DFT results

Crystal, Case, Method, Remark, Result
baddeleyite-type HfO₂, "complex formed by substitutional aluminum on the hafnium site and substitutional fluorine on the oxygen site (AlHf–FO), charge +1, spin 1/2, on the O site with 3 Hf at a mean 2.08 Å, about C1 symmetry, nucleus: Al with 5 O at 1.84 to 2.00 Å, part of the defect, 2.91 Å from the atom with the most spin", DFT-HSE06, "a lower, rearranged state exists; the isotropic part lacks core polarization", isotropic ²⁷Al hyperfine coupling a -5.32 MHz; axial ²⁷Al hyperfine coupling b (A∥ = a + 2b) 0.43 MHz
4H-SiC(0001̄) with single-bilayer steps and hydrogen passivation everywhere but the reaction site, "reaction C2H5* → H* + C2H4(g) (β-hydride elimination; the group's β H atom goes to the Si atom that bore the alkyl) at two neighbouring atoms of a step's edge (Si-C2H5 and Si-H), 2.62 nm² slab cell", r2SCAN+rVV10, not checked against measurements, activation barrier 3.33 eV; reverse barrier (from the adsorbed products) 2.25 eV